Tm$_{6}$FeSb$_{2}$ (space group P-62m); r2SCAN+rVV10; bare intraband plasma frequency ħω_p: 2.01 eV; smallest eigenvalue of the unscreened plasma frequency tensor: 1.88 eV; lowest plasmon energy ħω_pl: 14.74 eV; absorptance averaged over the solar spectrum in the opaque limit: 51 %; visible light transmission (VLT) through a 10 nm film: 36 %; hyperbolic spectral bandwidth Δ(ħω): 0.00 eV
Ta$_{2}$BS (space group P6$_{3}$/mmc); r2SCAN meta-GGA; bandgap calculated with spin–orbit coupling (SOC): 0.00 eV
Y$_{2}$Co$_{3}$Ni (space group R-3m); r2SCAN meta-GGA; C$_{11}$: 200 GPa; C$_{12}$: 106 GPa; C$_{13}$: 64.0 GPa; C$_{33}$: 159 GPa; C$_{44}$: 40.5 GPa; C$_{14}$: 9.5 GPa
CsC4O2N2H3S (space group C2/m); r2SCAN meta-GGA; enthalpy of formation: -0.60 eV atom⁻¹
SrPd3S4 (space group Pm-3n); r2SCAN meta-GGA; cell volume per atom: 19.2 Å3/atom
Ta$_{12}$Sn$_{3}$Sb (space group Pmmm); r2SCAN meta-GGA; N(E$_{F}$): 1.00 per eV per atom
Pt$_{12}$AuIn$_{3}$ (space group P4/mmm); r2SCAN meta-GGA; hyperbolic spectral bandwidth Δ(ħω): 0.00 eV; average imaginary part of the interband relative permittivity (800–2500 nm): 52
YSc$_{2}$Ag$_{4}$Si$_{4}$ (space group Immm); r2SCAN meta-GGA; reflectance at 450 nm: 48 %; reflectance at 550 nm: 52 %; reflectance at 633 nm: 50 %; reflectance at 650 nm: 50 %
CuMnBr$_{6}$ (space group P-1); r2SCAN+U+rVV10; net spin moment: 0.00 μ_B/atom
Hf2Nb3Ge4 (space group Pnma); r2SCAN meta-GGA; Ge 4p electron count per atom (filled states): 2.9; germanium 4p band centre (filled states only, Fermi level at zero): -3.84 eV
cobaltite (CoAsS); HSE06 hybrid DFT; calculated VBM–CBM gap: 1.77 eV; vs measured: band gap 0.5 eV (cobaltite)
Ti2FeCo3 (space group R-3m); r2SCAN meta-GGA; ω$_{p}$: 3.51 eV; rms Fermi velocity ⟨v_F²⟩^(1/2): 2.46 ×10⁵ m/s; interconnect figure of merit ρλ: 12.2 ×10⁻¹⁶ Ω m²; minimum unscreened plasma frequency: 3.41 eV; plasma frequency along the direction where it is highest: 3.56 eV; ρ × λ (best axis): 12.0 ×10⁻¹⁶ Ω m²
Ba$_{2}$Np$_{2}$O$_{7}$ (space group Imma), Mössbauer hyperfine parameters of 237Np; r2SCAN meta-GGA; site-averaged isomer shift δ$_{IS}$ (rel. to NpAl$_{2}$): -36 mm/s
Mn$_{2}$RuSi (space group F-43m); r2SCAN meta-GGA; shortest Mn–Mn bond length: 2.55 angstrom; minimum Mn–Ru interatomic distance: 2.55 angstrom; minimum Mn–Si interatomic distance: 2.55 angstrom
Ca$_{2}$La$_{3}$Ru (space group Immm); r2SCAN meta-GGA (remark: metallic, and in good metals electrons carry most of the heat); bulk-to-shear modulus ratio: 1.80; longitudinal elastic wave velocity (v$_{l}$): 2.93 km/s; transverse elastic wave velocity v$_{t}$: 1.65 km/s; Debye velocity: 1.84 km/s; T$_{D}$: 163 K; glass limit of κ$_{lat}$: 0.31 W m-1 K-1
GdCu$_{2}$ (space group Imma); r2SCAN meta-GGA; log-log slope of magnetic moment versus volume: 0.00; B: 80.8 GPa
HfPdGa$_{2}$ (space group P4/mmm); r2SCAN meta-GGA; reflectance at 450 nm: 47 %; reflectance at 550 nm: 52 %; reflectance at 633 nm: 54 %; reflectance at 650 nm: 54 %
Pd$_{5}$B (space group Cm); r2SCAN meta-GGA; enthalpy of formation: -0.15 eV atom⁻¹
RuIr3Ga4 (space group I4/mmm); r2SCAN meta-GGA; Ru 4d electron count per atom (filled states): 7.5; ruthenium 4d band centre (filled states only, Fermi level at zero): -2.47 eV; Ir 5d electron count per atom (filled states): 8.1; iridium 5d band centre (filled states only, Fermi level at zero): -3.35 eV; Ga 4s electron count per atom (filled states): 1.0; gallium 4s band centre (filled states only, Fermi level at zero): -8.35 eV
Y$_{3}$Pd$_{2}$Zn$_{9}$ (space group Immm); r2SCAN meta-GGA; C$_{11}$: 151 GPa; C$_{12}$: 72.7 GPa; C$_{13}$: 72.0 GPa; C$_{22}$: 130 GPa; C$_{23}$: 69.4 GPa; C$_{33}$: 148 GPa
Sr$_{2}$CoPN (space group P2$_{1}$/m); r2SCAN meta-GGA; cell volume per atom: 21.1 Å3/atom
SrCa$_{2}$CuF$_{8}$ (space group P-1); r2SCAN meta-GGA; shear modulus G: 29.4 GPa; Young's modulus: 75.9 GPa; Poisson ratio: 0.29; mass per unit volume: 3.82 g/cm³; B: 59.6 GPa; universal anisotropy factor A$_{U}$: 0.69
Tl$_{3}$Sr$_{2}$PaTe$_{6}$ (space group C2/m); r2SCAN+rVV10 shifted to the HSE06 gap; calculated absorption onset relative to the band gap: 0.64 eV; direct-transition absorption onset at α = 10 × 10⁴ cm⁻¹: 2.50 eV; direct optical absorption coefficient α at λ = 589 nm: 0.27 per μm; photovoltaic efficiency limit of a 0.5 μm film from direct optical transitions: 13.1 %
Sr$_{3}$Ag$_{4}$Al$_{2}$ (space group C2/m); r2SCAN meta-GGA; Ag 4d electron count per atom (filled states): 9.9; silver 4d band centre (filled states only, Fermi level at zero): -5.11 eV; Al 3p electron count per atom (filled states): 2.8; aluminum 3p band centre (filled states only, Fermi level at zero): -1.92 eV
Sr$_{2}$Mn$_{12}$P$_{7}$ (space group P-6); r2SCAN meta-GGA; product of resistivity and electron mean free path along the least favourable axis: 59.3 ×10⁻¹⁶ Ω m²; current spin polarization: -16 %
Ba3SnN (space group P63/mmc); r2SCAN+rVV10; average partial charge on barium by Bader partitioning: 1.19 e; average partial charge on tin by Bader partitioning: -1.80 e; average partial charge on nitrogen by Bader partitioning: -1.76 e
Y$_{2}$IrAg (space group Fm-3m); r2SCAN meta-GGA; CIELAB lightness: 70; a*: 1; b* value: 2; C*$_{ab}$: 3
Co$_{2}$RhGa$_{3}$ (space group P4/mmm); r2SCAN meta-GGA; cell volume per atom: 12.3 Å3/atom
(NH4)2TiP4O13 (space group P-1); r2SCAN+rVV10 shifted to the HSE06 gap; direct-transition absorption onset at α = 1 × 10⁴ cm⁻¹: 4.78 eV; calculated absorption onset relative to the band gap: 0.01 eV; direct-transition absorption onset at α = 10 × 10⁴ cm⁻¹: 4.95 eV; direct optical absorption coefficient α at λ = 589 nm: 0.00 per μm; photovoltaic efficiency limit of a 0.5 μm film from direct optical transitions: 0.0 %
La$_{6}$Ag$_{3}$N (space group P2$_{1}$/c); r2SCAN meta-GGA; net spin moment: 0.16 μ_B/atom
HfRu$_{5}$Ga$_{4}$ (space group P4/mmm); r2SCAN meta-GGA; Fermi-level DOS projected onto Hf 5d orbitals (per eV per Hf atom): 0.21; Fermi-level DOS projected onto Ru 4d orbitals (per eV per Ru atom): 1.07; Fermi-level DOS projected onto Ga 4s orbitals (per eV per Ga atom): 0.009; Fermi-level DOS projected onto Ga 4p orbitals (per eV per Ga atom): 0.14
Mg$_{3}$IO$_{6}$ (space group R-3); r2SCAN shifted to the HSE06 gap; long-wavelength refractive index: 1.95; electronic dielectric constant: 3.80; n at 589 nm: 2.04; double refraction at long wavelengths: 0.035; birefringence at a wavelength of 589 nm: 0.010; direct-transition absorption onset at α = 1 × 10⁴ cm⁻¹: 2.79 eV